Simulation summary

With DFT (r2SCAN), we obtain for monoclinic Mo15N16 (space group Cm) a plasma frequency of 2.00 eV, a rms Fermi velocity of 2.33 ×10⁵ m/s, a resistivity times mean free path of 31.4 ×10⁻¹⁶ Ω m², a lowest plasma frequency of 1.37 eV, a highest plasma frequency of 2.32 eV and a resistivity times mean free path along best axis of 23.7 ×10⁻¹⁶ Ω m². Calculations on tetragonal Au9Ag2Pt (space group P4/mmm) with DFT (r2SCAN) yield a plasma frequency of 6.46 eV, a rms Fermi velocity of 10.7 ×10⁵ m/s, a resistivity times mean free path of 13.4 ×10⁻¹⁶ Ω m², a lowest plasma frequency of 6.39 eV, a highest plasma frequency of 6.49 eV and a resistivity times mean free path along best axis of 13.3 ×10⁻¹⁶ Ω m². With DFT (r2SCAN), we obtain for Y2Pt4InAl (space group P-3m1) a plasma frequency of 4.73 eV, a rms Fermi velocity of 5.82 ×10⁵ m/s, a resistivity times mean free path of 14.2 ×10⁻¹⁶ Ω m², a lowest plasma frequency of 3.97 eV, a highest plasma frequency of 5.07 eV and a resistivity times mean free path along best axis of 12.8 ×10⁻¹⁶ Ω m². Calculations on orthorhombic AlMg2Sc (space group Pmmm) with DFT (r2SCAN) yield a plasma frequency of 5.04 eV, a rms Fermi velocity of 6.84 ×10⁵ m/s, a resistivity times mean free path of 13.8 ×10⁻¹⁶ Ω m², a lowest plasma frequency of 4.10 eV, a highest plasma frequency of 6.12 eV and a resistivity times mean free path along best axis of 9.46 ×10⁻¹⁶ Ω m². With DFT (r2SCAN), we obtain for monoclinic NiW3P4 (space group Pm) a plasma frequency of 2.50 eV, a rms Fermi velocity of 2.35 ×10⁵ m/s, a resistivity times mean free path of 20.2 ×10⁻¹⁶ Ω m², a lowest plasma frequency of 2.07 eV, a highest plasma frequency of 2.95 eV and a resistivity times mean free path along best axis of 15.1 ×10⁻¹⁶ Ω m². With DFT (r2SCAN), we obtain for orthorhombic MnMoB3 (space group Cmcm) a plasma frequency of 4.85 eV, a rms Fermi velocity of 4.96 ×10⁵ m/s, a resistivity times mean free path of 10.9 ×10⁻¹⁶ Ω m², a lowest plasma frequency of 3.55 eV, a highest plasma frequency of 5.56 eV and a resistivity times mean free path along best axis of 8.48 ×10⁻¹⁶ Ω m². Calculations on LaRh2P (space group Cmcm) with DFT (r2SCAN) yield a plasma frequency of 3.26 eV, a rms Fermi velocity of 4.00 ×10⁵ m/s, a resistivity times mean free path of 19.7 ×10⁻¹⁶ Ω m², a lowest plasma frequency of 2.75 eV, a highest plasma frequency of 3.83 eV and a resistivity times mean free path along best axis of 14.7 ×10⁻¹⁶ Ω m². Calculations on MnNiAs6 (space group C2/m) with DFT (r2SCAN) yield a plasma frequency of 2.91 eV, a rms Fermi velocity of 3.73 ×10⁵ m/s, a resistivity times mean free path of 23.9 ×10⁻¹⁶ Ω m², a lowest plasma frequency of 2.77 eV, a highest plasma frequency of 3.10 eV and a resistivity times mean free path along best axis of 21.3 ×10⁻¹⁶ Ω m². With DFT (r2SCAN), we obtain for ScNi (space group Pm-3m) a plasma frequency of 6.57 eV, a rms Fermi velocity of 6.26 ×10⁵ m/s and a resistivity times mean free path of 7.18 ×10⁻¹⁶ Ω m². With DFT (r2SCAN), we obtain for monoclinic La4CNF2 (space group P2/m) a plasma frequency of 3.93 eV, a rms Fermi velocity of 5.55 ×10⁵ m/s, a resistivity times mean free path of 18.7 ×10⁻¹⁶ Ω m², a lowest plasma frequency of 2.97 eV, a highest plasma frequency of 4.38 eV and a resistivity times mean free path along best axis of 15.5 ×10⁻¹⁶ Ω m². With DFT (r2SCAN), we obtain for rhombohedral Pt8NiCa3 (space group R-3m) a plasma frequency of 3.60 eV, a rms Fermi velocity of 3.94 ×10⁵ m/s, a resistivity times mean free path of 16.8 ×10⁻¹⁶ Ω m², a lowest plasma frequency of 2.30 eV, a highest plasma frequency of 4.10 eV and a resistivity times mean free path along best axis of 13.4 ×10⁻¹⁶ Ω m². With DFT (r2SCAN), we obtain for orthorhombic ZnAu3Ni (space group Cmcm) a plasma frequency of 6.48 eV, a rms Fermi velocity of 7.47 ×10⁵ m/s, a resistivity times mean free path of 9.35 ×10⁻¹⁶ Ω m², a lowest plasma frequency of 5.83 eV, a highest plasma frequency of 6.86 eV and a resistivity times mean free path along best axis of 8.77 ×10⁻¹⁶ Ω m². With DFT (r2SCAN), we obtain for NbNi9Cu2 (space group P4/mmm) a plasma frequency of 3.21 eV, a rms Fermi velocity of 2.49 ×10⁵ m/s, a resistivity times mean free path of 14.4 ×10⁻¹⁶ Ω m², a lowest plasma frequency of 2.52 eV, a highest plasma frequency of 3.50 eV and a resistivity times mean free path along best axis of 12.6 ×10⁻¹⁶ Ω m². With DFT (r2SCAN), we obtain for Sc4MnAg3 (space group P4/mmm) a plasma frequency of 3.80 eV, a rms Fermi velocity of 3.62 ×10⁵ m/s, a resistivity times mean free path of 13.6 ×10⁻¹⁶ Ω m², a lowest plasma frequency of 1.79 eV, a highest plasma frequency of 4.48 eV and a resistivity times mean free path along best axis of 10.0 ×10⁻¹⁶ Ω m². Calculations on monoclinic Al3Ga2Sr (space group C2/m) with DFT (r2SCAN) yield a plasma frequency of 4.46 eV, a rms Fermi velocity of 6.89 ×10⁵ m/s, a resistivity times mean free path of 19.4 ×10⁻¹⁶ Ω m², a lowest plasma frequency of 2.00 eV, a highest plasma frequency of 5.94 eV and a resistivity times mean free path along best axis of 12.1 ×10⁻¹⁶ Ω m². Calculations on tetragonal Rh2YCa (space group P4/mmm) with DFT (r2SCAN) yield a plasma frequency of 5.92 eV, a rms Fermi velocity of 8.57 ×10⁵ m/s, a resistivity times mean free path of 12.3 ×10⁻¹⁶ Ω m², a lowest plasma frequency of 5.87 eV, a highest plasma frequency of 5.94 eV and a resistivity times mean free path along best axis of 12.2 ×10⁻¹⁶ Ω m². Calculations on WFe2 (space group Fd-3m) with DFT (r2SCAN) yield a plasma frequency of 4.05 eV, a rms Fermi velocity of 2.93 ×10⁵ m/s, a resistivity times mean free path of 9.42 ×10⁻¹⁶ Ω m² and a spin polarisation of current of 21 %. Calculations on cubic IrNiTiMg (space group F-43m) with DFT (r2SCAN) yield a plasma frequency of 4.51 eV, a rms Fermi velocity of 4.17 ×10⁵ m/s, a resistivity times mean free path of 10.7 ×10⁻¹⁶ Ω m² and a spin polarisation of current of 21 %. Calculations on ZrTiCo2 (space group Fm-3m) with DFT (r2SCAN) yield a plasma frequency of 4.42 eV, a rms Fermi velocity of 4.57 ×10⁵ m/s, a resistivity times mean free path of 12.2 ×10⁻¹⁶ Ω m² and a spin polarisation of current of 37 %. Calculations on monoclinic Au2Pt3Ba8 (space group C2/m) with DFT (r2SCAN) yield a plasma frequency of 1.55 eV, a rms Fermi velocity of 2.83 ×10⁵ m/s, a resistivity times mean free path of 61.8 ×10⁻¹⁶ Ω m², a lowest plasma frequency of 1.28 eV, a highest plasma frequency of 1.78 eV and a resistivity times mean free path along best axis of 49.3 ×10⁻¹⁶ Ω m². Calculations on perovskite-type Rh3DyB with DFT (r2SCAN) yield a plasma frequency of 3.62 eV, a rms Fermi velocity of 3.45 ×10⁵ m/s, a resistivity times mean free path of 14.8 ×10⁻¹⁶ Ω m² and a spin polarisation of current of -29 %. Calculations on monoclinic Ga3ZnZr3 (space group C2/m) with DFT (r2SCAN) yield a plasma frequency of 2.59 eV, a rms Fermi velocity of 3.30 ×10⁵ m/s, a resistivity times mean free path of 26.1 ×10⁻¹⁶ Ω m², a lowest plasma frequency of 2.17 eV, a highest plasma frequency of 3.11 eV and a resistivity times mean free path along best axis of 18.0 ×10⁻¹⁶ Ω m². Calculations on monoclinic InY6Ge2Te3 (space group C2/m) with r2SCAN+rVV10 yield a plasma frequency of 1.99 eV, a rms Fermi velocity of 3.69 ×10⁵ m/s, a resistivity times mean free path of 48.1 ×10⁻¹⁶ Ω m², a lowest plasma frequency of 1.52 eV, a highest plasma frequency of 2.37 eV and a resistivity times mean free path along best axis of 33.8 ×10⁻¹⁶ Ω m². With DFT (r2SCAN), we obtain for orthorhombic Mo5WNb6 (space group Immm) a plasma frequency of 7.74 eV, a rms Fermi velocity of 8.33 ×10⁵ m/s, a resistivity times mean free path of 7.14 ×10⁻¹⁶ Ω m², a lowest plasma frequency of 7.27 eV, a highest plasma frequency of 8.19 eV and a resistivity times mean free path along best axis of 6.42 ×10⁻¹⁶ Ω m².